DFT results

Within GGA-PBEsol, aurostibite (AuSb₂) (4 GPa) is found to have a density of states within about 0.4 eV of the Fermi level of 0.392 states/eV per atom, a shear modulus (Hill average) of 31.65 GPa, a Young's modulus (Hill average) of 86.47 GPa, an elastic constant C11 of 163.2 GPa, an elastic constant C12 of 79.74 GPa and an elastic constant C44 of 26.27 GPa.
Within GGA-PBE, TiNb₃C₄ in Pm-3m, No. 221 is found to have a density of states within about 0.4 eV of the Fermi level of 0.335 states/eV per atom.